Formula; Space group; Case; Theory; Remark; Electron affinity [eV]
alpha-Cu2BaS2; -; (001) face, 20.4 Å slab; r2SCAN meta-GGA; -; 1.7
monoclinic W2Ca2N5; C2/m; (110) face, 14.0 Å slab; r2SCAN+SOC; -; 1.7
SbS2; -; Se substitutional on S (Se_S) (next to 1 Sb) in a sheet, 1 of 20 replaced; r2SCAN+D4; -; 3.4
MgZrN2; -; (001) film, about 11 Å thick ({11-20} on the underlying hexagonal axes), with Ca for the outermost Mg; DFT (PBEsol); -; 1.7
MgCd2ZnSe4; P3m1; (11-20) surface, 6.3 Å film; HSE06 hybrid DFT; -; 3.5
tetragonal silicon diselenide (SiSe2); P-4m2; nanosheet, thickness 1 layer; rSCAN; -; 3.7
monoclinic CuSe2Cl; P2_1/c; nanosheet, layer count 2; PBEsol+D3; -; 4.9
ZrBrCl; P21/m; sheet, 2 layers; HSE03; -; 3.9
zirconium tungstate (ZrW2O8); -; S substitutional on O (S_O) (1-fold site) in a sheet, 1 of 24 replaced; HSE12s; doubtful; 5.0
LiCN4H2O; -; sheet; HISS; -; 0.7
monoclinic PtSe2Br2; C2/m; nanosheet, layer count 3; r2SCAN+D3(BJ); -; 5.4
orthorhombic potassium tin tribromide (KSnBr3); Cmcm; (100) face, 4.3 Å slab; HLE16; -; 3.5
tetragonal mercuric sulfide (HgS); P4_2/mnm; (110) face, 12.7 Å slab; HSE06 hybrid DFT; -; 5.0
rhombohedral Hg4MgTe5; R3m; (010) face, 9.2 Å slab; AM05; -; 3.9
monoclinic CdMgTe2; Cm; (010) face, 11.4 Å slab; HSE06 hybrid DFT; -; 3.4
monoclinic Ag2TeS3; Cc; (010) face, 17.0 Å slab; DFT (PBEsol); -; 4.0
Pt2SnSe6; -; Pb substitutional on Sn (Pb_Sn) in a sheet, 1 of 4 replaced; vdW-DF-cx; -; 4.6
monoclinic Ge2PtSe2Te2; C2/m; nanosheet, thickness 1 layer; r2SCAN+D3(BJ); -; 4.7
rhombohedral H3OBr; R3m; nanosheet, layer count 3; DFT-LDA; doubtful; 3.8
monoclinic GaCdAgTe3; Cm; (010) face, 4.4 Å slab; DFT (PBEsol); -; 3.4
orthorhombic ZnHgS2; Pmn2_1; (010) face, 8.0 Å slab; MS1; -; 4.1
HgMgS2; -; (010) slab, about 9 Å thick, orientation given in the ordered crystal's axes, with lead in place of the outermost mercury; HISS+SOC; -; 4.6
In2Sb4Te9; Cm; sheet, 1 layer; sX-LDA; doubtful; 4.8
hexagonal Mo3RbSe3; P6_3/m; (0001) face, 4.5 Å slab; r2SCAN+D3(BJ)-ATM; -; 4.2
InCdBr3; Pnma; (001) surface, 15.1 Å film; HISS; -; 3.5
Zn2SiO4; I-42m; (101) surface, 12.1 Å film; HSE06 hybrid DFT; -; 3.6
InSiTe3; -; neutral missing Te atom (v_Te) in a sheet, 30-site supercell; HSEsol; doubtful; 4.2
cubic BiAgSr; F-43m; (110) face, 12.5 Å slab; r2SCAN meta-GGA; -; 3.4
orthorhombic Zn2Hg2CdSe5; Imm2; (100) face, 4.2 Å slab; r2SCAN+rVV10; -; 3.8
monoclinic SbSeCl; P2_1/m; nanosheet, layer count 3; HSE06+D3(BJ); -; 4.9
orthorhombic CdPb2S3; Immm; (001) face, 12.1 Å slab; r2SCAN meta-GGA; -; 3.2
trigonal Al2In2PAs3; P3m1; (11-20) face, 4.1 Å slab; HSE06 hybrid DFT; -; 3.4